First-principles data

At the r2SCAN level, Gd3Cu3Sb4 (I-43d) shows a magnetic moment of 0.70 μB/atom.
At the r²SCAN+U level, Mn16O31 (Amm2) (remark: the magnetic order is undecided) shows a magnetic moment of 0.09 μB/atom.
At the r2SCAN level, thallous tetrafluoroborate (TlBF4) (F-43m) shows a magnetic moment of 0.00 μB/atom.
According to LAK, Cs2NaP (P63/mmc) has a magnetic moment of 0.00 μB/atom.
According to r2SCAN, LiIr2Sb (Fm-3m) has a magnetic moment of 0.00 μB/atom.
According to r2SCAN, Li3Hg (I4/mmm) has a magnetic moment of 0.00 μB/atom.
At the PBE level, copper sesquioxide (Cu2O3) (R-3c) shows a magnetic moment of 0.00 μB/atom.
At the r2SCAN level, Ca2YAs2 (P-3m1) shows a magnetic moment of 0.00 μB/atom.
According to r2SCAN, GePO2F5 (C2) has a magnetic moment of 0.00 μB/atom.
At the r2SCAN level, Nd3GaO6 (Cmc21) (remark: 4f moments left out) shows a magnetic moment of 0.00 μB/atom.
According to PBE, K2AgSb (Cmcm) has a magnetic moment of 0.00 μB/atom.
At the r2SCAN level, Ti3Pt3Sn2Si (P3m1) shows a magnetic moment of 0.00 μB/atom.
At the r2SCAN level, MgTi3O5 (Cm) shows a magnetic moment of 0.00 μB/atom.
At the r²SCAN+rVV10 level, BaPbP2Se6 (Pc) shows a magnetic moment of 0.00 μB/atom.
At the r²SCANh level, AgScS2 (R-3m) shows a magnetic moment of 0.00 μB/atom.
According to r²SCAN+rVV10, cesium hexafluorobromate(V) (CsBrF6) (R-3) has a magnetic moment of 0.00 μB/atom.
At the r2SCAN level, YRhPtSnSi (P4/nmm) shows a magnetic moment of 0.00 μB/atom.
At the r2SCAN level, V2Os3Si (P-3m1) shows a magnetic moment of 0.00 μB/atom.
According to PBEsol, PbMgSc2O5 (Cmcm) has a magnetic moment of 0.00 μB/atom.
According to r2SCAN, Mg2P2O7·3H2O (P1) has a magnetic moment of 0.00 μB/atom.
At the r2SCAN level, FePdSb4 (P2/m) shows a magnetic moment of 0.00 μB/atom.
At the r2SCAN level, LiLu2NbO6 (Pmn21) shows a magnetic moment of 0.00 μB/atom.
According to PBE, Ca3La2Pb3 (P63/mcm) has a magnetic moment of 0.00 μB/atom.
At the HSEsol level, AuBS2 (Ibam) shows a magnetic moment of 0.00 μB/atom.